DFT results

Q: What does DFT-PBEsol give for the band of the antisymmetric Si-O stretch of O bonded to two Si (one mode per cell) at the reacting site after the step O-SiMe3* + SiH2Cl2 → O-SiH2Cl* + SiMe3Cl (earlier: SiMe3(NMe2) binds at O-H and loses NMe2 as HNMe2) on α-cristobalite SiO2(101) slab bearing 4.9 single silanols (≡Si-OH) per square nanometer of surface (supercell cross-section 1.6 nm²) (remark: such values missed their lab check in r2SCAN+rVV10; the product may have lower forms)?
A: The band position (harmonic approximation) is 1145 1/cm.

Q: What does DFT-PBEsol give for the band of the antisymmetric deformation of CH3 bonded to Si (6 modes per cell) at the reacting site after the step SiMe3(NMe2) → SiMe3* + NMe2* on bare GaN(10-10) surface with no adsorbates (supercell cross-section 1.0 nm²) (remark: the product may have lower forms)?
A: The intensity-weighted mean harmonic frequency is 1390 1/cm.

Task: estimate the RPBE at r2SCAN's lattice result for the oxygen-zirconium pair (O_i–Zr_La) in hexagonal lanthana in P-3m1 (charge +1, at a 6-fold site of O, C1 symmetry, local vibrational mode: the only one found about its light atoms, mainly a stretch of O-O) (remark: its lab check passed, but had no case like this).
Answer: harmonic wavenumber ν̃ 870 1/cm

Q: What does DFT-PBEsol give for the band of the antisymmetric N-H stretch of NH2 bonded to Si (one mode per cell) at the reacting site after the step N-H* + HfCl4 → N-HfCl3* + HCl on β-Si3N4(0001) with 6.0 NH2 and 6.0 NH per nm² (1.5 nm² cell) (remark: such values missed their lab check in r2SCAN+rVV10; the product may have lower forms)?
A: The band position (harmonic approximation) is 3547 1/cm.

Q: What does DFT-PBEsol give for the band of the symmetric C-H stretch of CH2 bonded to C and Zn (one mode per cell) at the reacting site before the step O-H* + O-ZnEt* → (O)2Zn* + C2H6 (earlier: ZnEt2 binds at O-H and loses Et as C2H6) on amorphous InGaZnO4 with 6.9 OH per nm² (1.2 nm² cell) (remark: such values missed their lab check in r2SCAN+rVV10; one small patch, and a learned potential made the glass)?
A: The band position (harmonic approximation) is 2953 1/cm.

Q: What does r2SCAN+rVV10 give for the band of the O-H stretch of hydrogen-bonded OH bonded to two Hf (4 modes per cell) on hydroxylated m-HfO2(001) with 7.6 bridging OH/nm² (supercell cross-section 1.1 nm²) (remark: such values missed their lab check in r2SCAN+rVV10)?
A: The intensity-weighted mean harmonic frequency is 3440 1/cm and the harmonic wavenumber ν̃ of the deuterated analogue (D instead of H) is 2504 1/cm.

Task: estimate the r2SCAN+rVV10 result for the band of the rock of GeH3 bonded to Si (mixed with the motion of the slab's own bonds; 2 modes per cell) at the reacting site after the step Ge2H6(g) → GeH3* + GeH3* (at two bonded surface atoms (bare Si and bare Ge)) on otherwise H-passivated (110) surface of Si (supercell cross-section 1.3 nm²) (remark: the product may have lower forms).
Answer: intensity-weighted mean harmonic frequency 487 1/cm

Q: What does DFT-PBEsol give for the band of the C-H stretch of CH3 bonded to two Rh (the higher in wavenumber of 2 such; one mode per cell) at the reacting site after the step OMe* → O* + CH3* (earlier: OMe is adsorbed alone) on Rh(111) with no preadsorbed species (supercell cross-section 1.0 nm²) (remark: such values missed their lab check in r2SCAN+rVV10; the product may have lower forms)?
A: The band position (harmonic approximation) is 2924 1/cm.

Q: What does rev-vdW-DF2 give for the band of the antisymmetric deformation of CH3 bonded to Pt (6 modes per cell) at the reacting site after the step Pt(MeCp)Me3 → C9H15Pt* + H* (Pt(MeCp)Me3 dissociates at a C-H bond of the ring's methyl) on bare Ru(0001) (1.0 nm² cell) (remark: such values missed their lab check in r2SCAN+rVV10; the product may have lower forms)?
A: The intensity-weighted mean harmonic frequency is 1402 1/cm.

Q: What does r2SCAN+rVV10 give for a loss peak (mostly the scissor of NH2 bonded to two Mo) in the infrared difference spectrum (after less before, reacting groups only, field normal to the surface, 20 cm-1 line width) of the step NH2* → NH* + H* (earlier: NH2 is adsorbed alone) on Mo(110) with no preadsorbed species (supercell cross-section 1.1 nm²) (remark: such values missed their lab check in r2SCAN+rVV10; the product may have lower forms)?
A: The band position (harmonic approximation) is 1541 1/cm.

Q: What does RPBE at r2SCAN's lattice give for the magnesium-chlorine pair (MgSi–ClC) in 4H-silicon carbide (4H polytype, charge +1, Cs symmetry, local vibrational mode: the only one, mostly of atoms other than the defect's Mg) (remark: the structure may be metastable in r2SCAN; may lie within the host's longitudinal optical band)?
A: The harmonic wavenumber ν̃ is 959 1/cm.

Task: estimate the DFT-r2SCAN result for the hydrogen-tungsten pair (H_i–W_Hf) in HZO (HfZrO4) in Pc (polar orthorhombic phase, Hf and Zr in alternate (001) planes, charge +1, C1 symmetry, local vibrational mode: the 2nd highest of 3, a bend or wag of H across its bond to O).
Answer: harmonic wavenumber ν̃ 1006 1/cm and harmonic wavenumber after ¹⁶O → ¹⁸O isotopic substitution of one oxygen atom 0.97 Å from the defect's hydrogen 1005 1/cm